## Sr₂Ru₂As₂N [C2/m], Sb substitutional on As (SbAs), on 1 of 8 sublattice sites
HSE06 hybrid DFT results
density of states within about 0.4 eV of the Fermi level: 0.386 states/eV per atom

## ScNi₂P₂ [I4/mmm], neutral antisite Ni on the Sc sublattice (NiSc), 25-atom host supercell, chemical potentials taken from the elemental phases
r2SCAN meta-GGA results
formation energy: 3.55 eV